Simulation summary

BH overlayer on Mo(321), slab area 1.11 × 10⁻¹⁴ cm² per cell by RPBE//rev-vdW-DF2 => average formation energy per adsorbate at a coverage of 16.2 nm⁻², relative to gas-phase BH3 and H2 -1.48 eV, average formation energy per adsorbate at a coverage of 21.6 nm⁻², relative to gas-phase BH3 and H2 -1.29 eV, average formation energy per adsorbate at a coverage of 22.5 nm⁻², relative to gas-phase BH3 and H2 -1.26 eV, average formation energy per adsorbate at a coverage of 23.4 nm⁻², relative to gas-phase BH3 and H2 -1.22 eV
an adlayer of Cp on Si-terminated C49-TiSi2(021) (axes a < c < b), 1.36 nm² cell by optB88-vdW//rev-vdW-DF2 (remark: not checked against measurements) => average formation energy per adsorbate at a coverage of 0.7 nm⁻², relative to gas-phase CH4 and H2 5.24 eV, average formation energy per adsorbate at a coverage of 1.5 nm⁻², relative to gas-phase CH4 and H2 5.26 eV, average formation energy per adsorbate at a coverage of 2.2 nm⁻², relative to gas-phase CH4 and H2 5.33 eV, average formation energy per adsorbate at a coverage of 2.9 nm⁻², relative to gas-phase CH4 and H2 5.35 eV, average formation energy per adsorbate at a coverage of 4.4 nm⁻², relative to gas-phase CH4 and H2 5.57 eV, average formation energy per adsorbate at a coverage of 5.2 nm⁻², relative to gas-phase CH4 and H2 5.79 eV